Simulation summary

At the LAK on r2SCAN geometries level, an In atom (bonded to 6 O; 3.52 Å from the defect) at an O vacancy (charge 0; the missing O was bonded to 1 In, 1 Ga and 2 Zn; nearest metals Ga at 1.7 Å, Zn at 1.8 Å, Zn at 1.9 Å, In at 2.6 Å and Ga at 3.3 Å) in In-Ga-Zn oxide (amorphous, 3:1:2 metal atomic ratio) (remark: such values missed their lab check, which had only other elements; a learned potential made the glass) shows a ¹¹⁵In quadrupole coupling C_Q (eQV_zz/h) of 277 MHz.
At the HSE06 on r2SCAN geometries level, an In atom (neighbours O at 2.01, 2.02, 2.13, 2.30 and 2.46 Å; nearest metal Zn at 3.18 Å; 3.83 Å from the defect) at interstitial H (charge +1; as a hydroxyl; nearest metals Ga at 2.3 Å, Ga at 2.7 Å, In at 2.8 Å, Zn at 2.9 Å and In at 3.0 Å) in a-InGaZnO$_4$ obtained at a quenching rate of 3 K ps⁻¹ (remark: such values missed their lab check, which had only other elements; a learned potential made the glass; includes a lasting rearrangement of the glass) shows a ¹¹⁵In quadrupole coupling C_Q (eQV_zz/h) of -342 MHz and a η$_Q$ of 0.86.
At the r2SCAN level, an In atom (bonded to 6 O; to 5 O without the defect; 3.04 Å from the defect) at an O vacancy holding two H (charge +2; as one H on metal and a hydroxyl; the missing O was bonded to 1 In and 2 Ga; nearest metals In at 1.8 Å, Ga at 1.8 Å, Ga at 2.7 Å, Ga at 2.9 Å and Ga at 3.5 Å) in amorphous indium gallium oxide with an atomic In:Ga ratio of 3:1 (remark: such values missed their lab check, which had only other elements; a learned potential made the glass; the sign means little, as η is near 1) shows a ¹¹⁵In quadrupole coupling C_Q (eQV_zz/h) of 186 MHz and a η$_Q$ of 0.90.
At the LAK on r2SCAN geometries level, an In atom (bonded to 5 O at 2.05 to 2.24 Å) in In-Ga-Zn oxide (amorphous, 1:2:1 metal atomic ratio) (pristine, quenched model 2) (remark: such values missed their lab check, which had only other elements; a learned potential made the glass) shows a ¹¹⁵In quadrupole coupling C_Q (eQV_zz/h) of 253 MHz.
According to LAK on r2SCAN geometries, an In atom (bonded to 5 O at 2.08 to 2.13 Å) in amorphous In-Ga-Zn oxide (In:Ga:Zn = 5:1:3) (defect-free, quenched sample 4) (remark: such values missed their lab check, which had only other elements; a learned potential made the glass) has a ¹¹⁵In quadrupole coupling C_Q (eQV_zz/h) of 171 MHz.
At the r2SCAN level, an In atom (bonded to 5 O at 2.03 to 2.23 Å) in In-Ga-Zn oxide (amorphous, 10:1:1 metal atomic ratio) (pristine, quenched model 4) (remark: such values missed their lab check, which had only other elements; a learned potential made the glass) shows a ¹¹⁵In quadrupole coupling C_Q (eQV_zz/h) of 82 MHz and a η$_Q$ of 0.78.
According to r2SCAN, an In atom (bonded to 5 O and 1 H; to 5 O without the defect; 2.25 Å from the defect) at an O vacancy holding one H (charge +1; as H on metal; the missing O was bonded to 4 In; nearest metals In at 1.8 Å, In at 2.6 Å, In at 2.6 Å, In at 3.6 Å and In at 3.6 Å) in amorphous form of In$_2$O$_3$ (remark: such values missed their lab check, which had only other elements; a learned potential made the glass; includes a lasting rearrangement of the glass) has a ¹¹⁵In quadrupole coupling C_Q (eQV_zz/h) of -329 MHz and a η$_Q$ of 0.25.
According to r2SCAN, an In atom (bonded to 4 O at 2.03 to 2.18 Å) in amorphous indium zinc oxide with an atomic In:Zn ratio of 2:1 (pristine, quenched model 1) (remark: such values missed their lab check, which had only other elements; a learned potential made the glass) has a ¹¹⁵In quadrupole coupling C_Q (eQV_zz/h) of -286 MHz and a η$_Q$ of 0.76.
According to HSE06 on r2SCAN geometries, an In atom (neighbours O at 2.09, 2.19, 2.22 and 2.29 Å; H at 1.74 Å; nearest metal Zn at 2.92 Å; 1.74 Å from the defect) at interstitial H (charge -1; as H on metal; nearest metals In at 1.7 Å, In at 2.4 Å, In at 3.1 Å, Zn at 3.3 Å and Zn at 3.6 Å) in amorphous In-Ga-Zn oxide (In:Ga:Zn = 4:2:3) (remark: such values missed their lab check, which had only other elements; a learned potential made the glass; usually not the lowest form at this charge) has a ¹¹⁵In quadrupole coupling C_Q (eQV_zz/h) of -382 MHz and a η$_Q$ of 0.42.
At the r2SCAN level, an In atom (bonded to 6 O; 2.99 Å from the defect) at interstitial H (charge -1; as a hydroxyl; nearest metals In at 2.5 Å, In at 2.7 Å, Zn at 2.7 Å, In at 2.8 Å and Ga at 3.0 Å) in amorphous In-Ga-Zn oxide (In:Ga:Zn = 2:1:1) (remark: such values missed their lab check, which had only other elements; a learned potential made the glass; metals trap two of the electrons, and in HSE06 such forms are almost never as stable as charge +1; includes a lasting rearrangement of the glass) shows a ¹¹⁵In quadrupole coupling C_Q (eQV_zz/h) of 95 MHz and a η$_Q$ of 0.52.
At the HSE06 on r2SCAN geometries level, an In atom (bonded to 6 O; 3.09 Å from the defect) at interstitial H (charge -1; as a hydroxyl; nearest metals Zn at 2.3 Å, Zn at 2.5 Å, In at 2.5 Å, In at 2.8 Å and Ga at 3.0 Å) in amorphous In-Ga-Zn oxide (In:Ga:Zn = 3:1:1) (remark: such values missed their lab check, which had only other elements; a learned potential made the glass; metals trap two of the electrons, and in HSE06 such forms are almost never as stable as charge +1; includes a lasting rearrangement of the glass) shows a ¹¹⁵In quadrupole coupling C_Q (eQV_zz/h) of -194 MHz.
At the HSE06 on r2SCAN geometries level, an In atom (with a share of the trapped electrons; neighbours O at 2.16, 2.17, 2.20 and 2.25 Å; H at 2.32 Å; nearest metal In at 2.88 Å; 2.04 Å from the defect) at an O vacancy holding one H (charge -1; as H on metal; the missing O was bonded to 2 In, 1 Ga and 1 Zn; nearest metals Zn at 1.9 Å, In at 2.0 Å, In at 2.5 Å, Ga at 2.6 Å and Zn at 3.2 Å) in amorphous In-Ga-Zn oxide (In:Ga:Zn = 2:1:2) (remark: such values missed their lab check, which had only other elements; a learned potential made the glass; metals trap two of the electrons, and in HSE06 such forms are almost never as stable as charge +1) shows a ¹¹⁵In quadrupole coupling C_Q (eQV_zz/h) of 266 MHz and a η$_Q$ of 0.38.
At the r2SCAN level, an In atom (bonded to 6 O; 2.63 Å from the defect) at interstitial H (charge +1; as a hydroxyl; nearest metals Ga at 2.4 Å, Ga at 2.5 Å, In at 2.5 Å, In at 2.6 Å and Ga at 3.1 Å) in amorphous indium gallium oxide with an atomic In:Ga ratio of 1:1 (remark: such values missed their lab check, which had only other elements; a learned potential made the glass) shows a ¹¹⁵In quadrupole coupling C_Q (eQV_zz/h) of -248 MHz and a η$_Q$ of 0.56.
According to HSE06 on r2SCAN geometries, an In atom (with a share of the trapped electrons; neighbours O at 2.12, 2.16, 2.23, 2.29 and 2.41 Å; nearest metal In at 2.87 Å; 3.69 Å from the defect) at interstitial H (charge -1; as a hydroxyl; nearest metals Ga at 2.6 Å, In at 2.6 Å, Ga at 2.6 Å, In at 2.7 Å and Ga at 3.1 Å) in In-Ga-Zn oxide (amorphous, 2:2:1 metal atomic ratio) (remark: such values missed their lab check, which had only other elements; a learned potential made the glass; it may ionize in a larger cell; metals trap two of the electrons, and in HSE06 such forms are almost never as stable as charge +1; the sign means little, as η is near 1) has a ¹¹⁵In quadrupole coupling C_Q (eQV_zz/h) of 213 MHz and a η$_Q$ of 0.92.
At the HSE06 on r2SCAN geometries level, an In atom (bonded to 5 O; 3.44 Å from the defect) at an O vacancy (charge 0; the missing O was bonded to 4 Zn; nearest metals Zn at 1.7 Å, Zn at 1.9 Å, Zn at 1.9 Å, Zn at 3.0 Å and In at 3.4 Å) in amorphous In-Ga-Zn oxide (In:Ga:Zn = 1:1:4) (remark: such values missed their lab check, which had only other elements; a learned potential made the glass) shows a ¹¹⁵In quadrupole coupling C_Q (eQV_zz/h) of 222 MHz.